Calculated properties

Sr6MgCu [#38] | r2SCAN | worst-axis ρ0λ 44.2 ×10⁻¹⁶ Ω m²
Sr5SnTe6 [C2/m] | r2SCAN+rVV10 | occupied Te 5p band centre relative to the VBM -1.44 eV
AgBiO3 [Cmmm] | r2SCAN | Fermi-level DOS including spin-orbit effects 0.22 per eV per atom
calcium silicon nitride (CaSiN2) [#64] | r2SCAN shifted to the HSE06 gap | refractive index at 589 nm for light polarized along a 2.13 | real part of the refractive index for E ∥ b at 589 nm 2.13 | n (E ∥ c, λ = 589 nm) 2.15
Fe2Pt2O7 [Fd-3m] | r2SCAN+U | abs(m_spin) on Fe (SOC) 4.05 Bohr magnetons
Ba2IrO3 [Immm] | r2SCAN | electric field gradient (EFG) Vzz at barium nuclei -6.85 ×10²¹ V/m² | Ba quadrupolar asymmetry parameter ηQ 0.08 | absolute value of eQV_zz/h at the barium nucleus 39.1 MHz | maximum barium nuclear quadrupole resonance (NQR) frequency 19.6 MHz
LaIr2P2 [#129] | r2SCAN | bulk modulus 185 GPa
NaSn4(PO4)3 [#161] | r2SCAN | number of electrons in occupied 2p states per O atom 5.0 | occupied O 2p band centre relative to the VBM -3.46 eV
Tl2AuAsBr6 [P1] | r2SCAN+rVV10 shifted to the HSE06 gap | calculated optical absorption onset relative to Eg 0.63 eV | direct absorption edge (α = 10 μm⁻¹) 3.43 eV | direct-transition absorption coefficient α(589 nm) 0.00 per μm | ideal solar cell efficiency η (thickness L = 0.5 μm, direct absorption) 4.8 %
ScTa4Mn5 [#123] | r2SCAN | worst-axis ρ0λ 57.1 ×10⁻¹⁶ Ω m² | current spin polarization 13 %
RhPt12In3 [#123] | r2SCAN | fractional change in magnetic moment per fractional change in volume 2.33 | B 228 GPa
Tl2SrCeS4 [#10] | HSE06 | calculated direct band gap 1.44 eV | calculated SOC-corrected band gap 0.93 eV | calculated Eg^dir (with SOC) 1.31 eV